Calculated properties

| compound | space group | system | method | remark | result |
|---|---|---|---|---|---|
| Ca2BiInO6 | R-3 | - | r²SCANh | - | ΔE_f -2.1 eV atom⁻¹ |
| inverse spinel nickel cobalt oxide | Imma, #74 | - | DFT-r2SCAN | - | cell volume per atom 9 Å^3/atom |
| V₂NiSe₄ | C2/m, #12 | - | DFT-PBE | - | density 6.53 g/cm³; formation energy ΔE_cp relative to the most competing phases 23 meV per atom; atomisation energy per atom 4.31 eV atom⁻¹; density of states at the Fermi energy 0.82 per eV per atom |
| NiBrCl₂ | P2/m, #10 | - | r²SCAN+rVV10 | the magnetic order is undecided | magnetization M 0.5 Bohr magnetons per atom |
| Zr4Ru4Ir3As6 | I4/mmm | - | DFT-PBE | - | calculated VBM–CBM gap 0.0 eV |
| ReCr₃B₂ | Fdd2, #43 | non-spin-polarized | DFT-r2SCAN | - | shear modulus μ 204 GPa; E 509 GPa |
| Ga₃SrTe₄ | P6̄m2, #187 | - | r²SCAN+rVV10 | - | density 4.91 g/cm³; atomisation energy per atom 3.40 eV atom⁻¹ |
| LiNiCuAs | P4/nmm | - | DFT-PBE | - | density 6.81 g/cm³; formation energy ΔE_cp relative to the most competing phases 145 meV per atom; atomisation energy per atom 3.47 eV atom⁻¹; density of states at the Fermi energy 0.40 per eV per atom |